First-principles data

Ta Σ5(210) with B and C | DFT (PBE) | boundary energy: -1.02 J/m² | segregation energy: -1.87 eV per solute | embrittling potency: -1.18 eV per solute | segregation energy of the least bound solute: -1.27 eV
crystalline NiSi$_2$ (C$_1$) at Si-richness level 0.15 | Our DFT code (PBE, five facets) | share of the leading facets: 59.7 %
Ac1 Pt1 Sb1 [No. 216] | r2SCAN meta-GGA | formation energy: -1.17 eV/atom
Hf1 V2 [No. 141] | r2SCAN meta-GGA | formation energy: 0.03 eV/atom
Zn-doped GaSb (10^19 cm⁻³) grown at 650 °C with an anion share of 0.3 | VASP (PBEsol) | log10 of the holes per cm³: 19.63 | acceptor level: 0.0105 eV | log10 of the compensating charge per cm³: 14.98 | supersaturation: -0.644 eV
In2PSb at −2% strain | VASP (mBJ) | log10 of the direct electron Auger coefficient Cn: -27.47 cm⁶/s | log10 of the direct hole Auger coefficient Cp: -26.28 cm⁶/s | height of the lowest X or L valley: 0.481 eV
Nb-doped MoSe$_2$ (10^20.6 cm⁻³) grown at 1100 °C with an anion share of 0.7 | HSE06 with charged-cell correction | acceptor level: 0.151 eV
L12 Pt3Ga [Pm-3m] | r2SCAN meta-GGA | density: 18.23 g/cm³ | energy above competing phases: 21 meV/atom | cohesive energy: 5.43 eV/atom | states at Fermi level: 0.68 per eV per atom
Al1 Ga1 Te5 [No. 82] | HSE06 hybrid DFT | theoretical least direct gap: 1.93 eV
B1 Pt3 Tc1(0001) [No. 156] | r2SCAN meta-GGA | surface energy: 1.56 J/m2
Ge with 30% Si, doped with 10^19.15 cm⁻³ Ga, grown at 700 °C | VASP (PBEsol with hybrid band edges) (remark: in holes, at the solubility limit) | log10 of the doping limit per cm³: 20.19
Mo1 N2 Ti1(10$\bar{1}$4) [No. 166] | r2SCAN+rVV10 | work function: 3.16 eV